Crystal & System & Theory & Remark & Result \\
\hline
the reaction CCCHCHO* → CCCHCO* + H* on Rh(100) & - & optB88-vdW//rev-vdW-DF2 & the same calculation in rev-vdW-DF2 missed its lab check & E_TS − E_IS, with the adsorbed reactant as initial state 0.70 eV \\
Hf(CH2) adsorbed on Si-terminated HfSi(210) (axes b < c < a) & - & RPBE//rev-vdW-DF2 & the same calculation in rev-vdW-DF2 missed its lab check & formation energy with Hf(s), CH4(g) and H2(g) as reference states 2.02 eV \\
amorphous indium-gallium oxide (1:5 In:Ga) & In atom (bonded to 5 O; 3.15 Å from the defect) at interstitial H (charge -1; as a hydroxyl; nearest metals Ga at 2.4 Å, In at 2.6 Å, Ga at 2.6 Å, Ga at 2.9 Å and In at 3.2 Å) & DFT-r2SCAN & not checked against measurements; a learned potential made the glass; metals trap two of the electrons, and in HSE06 such forms are almost never as stable as charge +1; includes a lasting rearrangement of the glass; without the cell's charged background, about 0.2 eV higher per unit of positive charge; with the core hole its sign may differ & In 1s binding energy shift without final-state effects, relative to the In average in the defect-free film -0.07 eV; initial-state In 1s core-level binding energy shift relative to the same atom in the defect-free structure 0.21 eV \\
W(110) with a half-monolayer (2×1) array of O adatoms in 3-fold hollow positions & reaction SiH3(NiPr2) → SiH3* + NiPr2* (dissociative adsorption), cell cross-section 1.13 nm² parallel to the surface & r²SCAN+rVV10 & not checked against measurements & adsorption energy before reaction (negative if bound) -1.14 eV; reaction energy relative to the separated reactants -0.34 eV; energy change from the separated reactants to the product, at the best site located -1.58 eV \\